[Boltzmann equation in PET-MAD, on a structure that the potential relaxed and DFT didn't] CaMgS₂ [R3̄m], temperature: 300: directionally averaged lattice contribution to the thermal conductivity at 300 K (MLFF + BTE) = 9.52 W m-1 K-1, maximum directional lattice thermal conductivity κ_lat at T = 300 K (BTE with MLIP force constants) = 10.67 W m-1 K-1, lattice contribution to the thermal conductivity at 300 K, minimized over direction (Boltzmann equation, ML interatomic potential) = 8.95 W m-1 K-1, lattice thermal conductivity anisotropy ratio κ_max/κ_min at 300 K (BTE, machine-learned potential) = 1.19, κL,avg (300 K, isotopically pure, BTE, MLIP) = 9.89 W m-1 K-1, average phonon linewidth-to-frequency ratio at 300 K from the Boltzmann transport equation with a machine-learned interatomic potential = 1.36 %
[Boltzmann equation in PET-MAD, on a structure that the potential relaxed and DFT didn't] AlTe [P6₃/mmc], temperature: 300, grain: 50: directionally averaged lattice contribution to the thermal conductivity at 300 K (MLFF + BTE) = 20.10 W m-1 K-1, maximum directional lattice thermal conductivity κ_lat at T = 300 K (BTE with MLIP force constants) = 29.38 W m-1 K-1, lattice contribution to the thermal conductivity at 300 K, minimized over direction (Boltzmann equation, ML interatomic potential) = 1.54 W m-1 K-1, lattice thermal conductivity anisotropy ratio κ_max/κ_min at 300 K (BTE, machine-learned potential) = 19.07, κL,avg (300 K, isotopically pure, BTE, MLIP) = 22.50 W m-1 K-1, average phonon linewidth-to-frequency ratio at 300 K from the Boltzmann transport equation with a machine-learned interatomic potential = 0.61 %
[Boltzmann equation in PET-OMat, on a structure that the potential relaxed and DFT didn't] SrLaMgTaN₄ [P2₁/c], temperature: 300: directionally averaged lattice contribution to the thermal conductivity at 300 K (MLFF + BTE) = 3.86 W m-1 K-1, maximum directional lattice thermal conductivity κ_lat at T = 300 K (BTE with MLIP force constants) = 4.68 W m-1 K-1, lattice contribution to the thermal conductivity at 300 K, minimized over direction (Boltzmann equation, ML interatomic potential) = 2.68 W m-1 K-1, lattice thermal conductivity anisotropy ratio κ_max/κ_min at 300 K (BTE, machine-learned potential) = 1.75, κL,avg (300 K, isotopically pure, BTE, MLIP) = 3.87 W m-1 K-1, average phonon linewidth-to-frequency ratio at 300 K from the Boltzmann transport equation with a machine-learned interatomic potential = 1.97 %
[Boltzmann equation in PET-OMat, on a structure that the potential relaxed and DFT didn't] AgCu₃FeTiTa₂O₁₂ [P1̄], temperature: 300: directionally averaged lattice contribution to the thermal conductivity at 300 K (MLFF + BTE) = 3.70 W m-1 K-1, maximum directional lattice thermal conductivity κ_lat at T = 300 K (BTE with MLIP force constants) = 4.03 W m-1 K-1, lattice contribution to the thermal conductivity at 300 K, minimized over direction (Boltzmann equation, ML interatomic potential) = 3.38 W m-1 K-1, lattice thermal conductivity anisotropy ratio κ_max/κ_min at 300 K (BTE, machine-learned potential) = 1.19, κL,avg (300 K, isotopically pure, BTE, MLIP) = 3.73 W m-1 K-1, average phonon linewidth-to-frequency ratio at 300 K from the Boltzmann transport equation with a machine-learned interatomic potential = 3.01 %
[Boltzmann equation in PET-MAD, on a structure that the potential relaxed and DFT didn't] CuCdGeSiAs₃Te [P1], temperature: 300: directionally averaged lattice contribution to the thermal conductivity at 300 K (MLFF + BTE) = 5.41 W m-1 K-1, maximum directional lattice thermal conductivity κ_lat at T = 300 K (BTE with MLIP force constants) = 5.61 W m-1 K-1, lattice contribution to the thermal conductivity at 300 K, minimized over direction (Boltzmann equation, ML interatomic potential) = 5.25 W m-1 K-1, lattice thermal conductivity anisotropy ratio κ_max/κ_min at 300 K (BTE, machine-learned potential) = 1.07, κL,avg (300 K, isotopically pure, BTE, MLIP) = 5.47 W m-1 K-1, average phonon linewidth-to-frequency ratio at 300 K from the Boltzmann transport equation with a machine-learned interatomic potential = 1.38 %
[Boltzmann equation in PET-MAD, on a structure that the potential relaxed and DFT didn't] SrCu2O2 [I41/amd], temperature: 300: directionally averaged lattice contribution to the thermal conductivity at 300 K (MLFF + BTE) = 2.30 W m-1 K-1, maximum directional lattice thermal conductivity κ_lat at T = 300 K (BTE with MLIP force constants) = 2.45 W m-1 K-1, lattice contribution to the thermal conductivity at 300 K, minimized over direction (Boltzmann equation, ML interatomic potential) = 2.23 W m-1 K-1, lattice thermal conductivity anisotropy ratio κ_max/κ_min at 300 K (BTE, machine-learned potential) = 1.10, κL,avg (300 K, isotopically pure, BTE, MLIP) = 2.31 W m-1 K-1, average phonon linewidth-to-frequency ratio at 300 K from the Boltzmann transport equation with a machine-learned interatomic potential = 6.34 %
[Boltzmann equation in PET-MAD, on a structure that the potential relaxed and DFT didn't] ZrCuSiAs-type LaZnAsO, temperature: 300: directionally averaged lattice contribution to the thermal conductivity at 300 K (MLFF + BTE) = 5.79 W m-1 K-1, maximum directional lattice thermal conductivity κ_lat at T = 300 K (BTE with MLIP force constants) = 7.46 W m-1 K-1, lattice contribution to the thermal conductivity at 300 K, minimized over direction (Boltzmann equation, ML interatomic potential) = 2.44 W m-1 K-1, lattice thermal conductivity anisotropy ratio κ_max/κ_min at 300 K (BTE, machine-learned potential) = 3.07, κL,avg (300 K, isotopically pure, BTE, MLIP) = 5.82 W m-1 K-1, average phonon linewidth-to-frequency ratio at 300 K from the Boltzmann transport equation with a machine-learned interatomic potential = 2.18 %
[Boltzmann equation in PET-MAD, on a structure that the potential relaxed and DFT didn't] BiAuS₂ [C2/m], temperature: 300: directionally averaged lattice contribution to the thermal conductivity at 300 K (MLFF + BTE) = 0.80 W m-1 K-1, maximum directional lattice thermal conductivity κ_lat at T = 300 K (BTE with MLIP force constants) = 1.13 W m-1 K-1, lattice contribution to the thermal conductivity at 300 K, minimized over direction (Boltzmann equation, ML interatomic potential) = 0.29 W m-1 K-1, lattice thermal conductivity anisotropy ratio κ_max/κ_min at 300 K (BTE, machine-learned potential) = 3.91, κL,avg (300 K, isotopically pure, BTE, MLIP) = 0.80 W m-1 K-1, average phonon linewidth-to-frequency ratio at 300 K from the Boltzmann transport equation with a machine-learned interatomic potential = 4.97 %
[Boltzmann equation in PET-MAD, on a structure that the potential relaxed and DFT didn't] K₂AgAlAs₂ [Ibam], temperature: 300: directionally averaged lattice contribution to the thermal conductivity at 300 K (MLFF + BTE) = 1.03 W m-1 K-1, maximum directional lattice thermal conductivity κ_lat at T = 300 K (BTE with MLIP force constants) = 1.56 W m-1 K-1, lattice contribution to the thermal conductivity at 300 K, minimized over direction (Boltzmann equation, ML interatomic potential) = 0.69 W m-1 K-1, lattice thermal conductivity anisotropy ratio κ_max/κ_min at 300 K (BTE, machine-learned potential) = 2.26, κL,avg (300 K, isotopically pure, BTE, MLIP) = 1.03 W m-1 K-1, average phonon linewidth-to-frequency ratio at 300 K from the Boltzmann transport equation with a machine-learned interatomic potential = 4.20 %
[Boltzmann equation in PET-MAD, on a structure that the potential relaxed and DFT didn't] CuCdPtSnO₆ [Pmma], temperature: 300: directionally averaged lattice contribution to the thermal conductivity at 300 K (MLFF + BTE) = 13.65 W m-1 K-1, maximum directional lattice thermal conductivity κ_lat at T = 300 K (BTE with MLIP force constants) = 20.69 W m-1 K-1, lattice contribution to the thermal conductivity at 300 K, minimized over direction (Boltzmann equation, ML interatomic potential) = 8.16 W m-1 K-1, lattice thermal conductivity anisotropy ratio κ_max/κ_min at 300 K (BTE, machine-learned potential) = 2.53, κL,avg (300 K, isotopically pure, BTE, MLIP) = 13.95 W m-1 K-1, average phonon linewidth-to-frequency ratio at 300 K from the Boltzmann transport equation with a machine-learned interatomic potential = 1.27 %
[Boltzmann equation in PET-MAD, on a structure that the potential relaxed and DFT didn't] NaYF4 [P4/nbm], temperature: 300: directionally averaged lattice contribution to the thermal conductivity at 300 K (MLFF + BTE) = 3.30 W m-1 K-1, maximum directional lattice thermal conductivity κ_lat at T = 300 K (BTE with MLIP force constants) = 4.21 W m-1 K-1, lattice contribution to the thermal conductivity at 300 K, minimized over direction (Boltzmann equation, ML interatomic potential) = 1.48 W m-1 K-1, lattice thermal conductivity anisotropy ratio κ_max/κ_min at 300 K (BTE, machine-learned potential) = 2.85, κL,avg (300 K, isotopically pure, BTE, MLIP) = 3.30 W m-1 K-1, average phonon linewidth-to-frequency ratio at 300 K from the Boltzmann transport equation with a machine-learned interatomic potential = 5.00 %
[Boltzmann equation in PET-OMat, on a structure that the potential relaxed and DFT didn't] Mg₇NiO₈ [Fm3̄m], temperature: 300, grain: 20: directionally averaged lattice contribution to the thermal conductivity at 300 K (MLFF + BTE) = 21.79 W m-1 K-1, maximum directional lattice thermal conductivity κ_lat at T = 300 K (BTE with MLIP force constants) = 21.79 W m-1 K-1, lattice contribution to the thermal conductivity at 300 K, minimized over direction (Boltzmann equation, ML interatomic potential) = 21.79 W m-1 K-1, lattice thermal conductivity anisotropy ratio κ_max/κ_min at 300 K (BTE, machine-learned potential) = 1.00, κL,avg (300 K, isotopically pure, BTE, MLIP) = 23.06 W m-1 K-1, average phonon linewidth-to-frequency ratio at 300 K from the Boltzmann transport equation with a machine-learned interatomic potential = 1.02 %
[Boltzmann equation in PET-MAD, on a structure that the potential relaxed and DFT didn't] InGa₂N₃ [Imm2], temperature: 300: directionally averaged lattice contribution to the thermal conductivity at 300 K (MLFF + BTE) = 77.13 W m-1 K-1, maximum directional lattice thermal conductivity κ_lat at T = 300 K (BTE with MLIP force constants) = 95.09 W m-1 K-1, lattice contribution to the thermal conductivity at 300 K, minimized over direction (Boltzmann equation, ML interatomic potential) = 65.17 W m-1 K-1, lattice thermal conductivity anisotropy ratio κ_max/κ_min at 300 K (BTE, machine-learned potential) = 1.46, κL,avg (300 K, isotopically pure, BTE, MLIP) = 84.07 W m-1 K-1, average phonon linewidth-to-frequency ratio at 300 K from the Boltzmann transport equation with a machine-learned interatomic potential = 0.24 %
[Boltzmann equation in PET-MAD, on a structure that the potential relaxed and DFT didn't] LuScO₃ [R3̄], temperature: 300: directionally averaged lattice contribution to the thermal conductivity at 300 K (MLFF + BTE) = 9.23 W m-1 K-1, maximum directional lattice thermal conductivity κ_lat at T = 300 K (BTE with MLIP force constants) = 9.66 W m-1 K-1, lattice contribution to the thermal conductivity at 300 K, minimized over direction (Boltzmann equation, ML interatomic potential) = 9.02 W m-1 K-1, lattice thermal conductivity anisotropy ratio κ_max/κ_min at 300 K (BTE, machine-learned potential) = 1.07, κL,avg (300 K, isotopically pure, BTE, MLIP) = 9.24 W m-1 K-1, average phonon linewidth-to-frequency ratio at 300 K from the Boltzmann transport equation with a machine-learned interatomic potential = 1.61 %; vs observed: LuScO3 (cubic sesquioxide, Ia-3): thermal conductivity = 3.9 W/(m K) (single crystal, undoped)
[Boltzmann equation in PET-MAD, on a structure that the potential relaxed and DFT didn't] NaCuO₂ [Cmcm], temperature: 300: directionally averaged lattice contribution to the thermal conductivity at 300 K (MLFF + BTE) = 9.02 W m-1 K-1, maximum directional lattice thermal conductivity κ_lat at T = 300 K (BTE with MLIP force constants) = 18.37 W m-1 K-1, lattice contribution to the thermal conductivity at 300 K, minimized over direction (Boltzmann equation, ML interatomic potential) = 4.09 W m-1 K-1, lattice thermal conductivity anisotropy ratio κ_max/κ_min at 300 K (BTE, machine-learned potential) = 4.49, κL,avg (300 K, isotopically pure, BTE, MLIP) = 9.10 W m-1 K-1, average phonon linewidth-to-frequency ratio at 300 K from the Boltzmann transport equation with a machine-learned interatomic potential = 2.38 %
[Boltzmann equation in PET-OMat, on a structure that the potential relaxed and DFT didn't] NiPd₄O₅ [P1̄], temperature: 300: directionally averaged lattice contribution to the thermal conductivity at 300 K (MLFF + BTE) = 39.92 W m-1 K-1, maximum directional lattice thermal conductivity κ_lat at T = 300 K (BTE with MLIP force constants) = 44.23 W m-1 K-1, lattice contribution to the thermal conductivity at 300 K, minimized over direction (Boltzmann equation, ML interatomic potential) = 36.38 W m-1 K-1, lattice thermal conductivity anisotropy ratio κ_max/κ_min at 300 K (BTE, machine-learned potential) = 1.22, κL,avg (300 K, isotopically pure, BTE, MLIP) = 43.65 W m-1 K-1, average phonon linewidth-to-frequency ratio at 300 K from the Boltzmann transport equation with a machine-learned interatomic potential = 0.45 %